## tetragonal Cu2ZnSiTe4(001)/PbFCl-type LaSF(001) stack
r²SCAN+rVV10 results
interfacial work of separation: 0.91 J/m^2
smallest cross-interface atomic separation: 2.41 angstrom
interfacial dipole: -0.24 eV

## fergusonite PrNbO4(110)/rhombohedral LiRhO2(0001) stack
r²SCAN+rVV10 results
interfacial work of separation: 1.93 J/m^2
smallest cross-interface atomic separation: 1.82 angstrom
interfacial dipole: 0.35 eV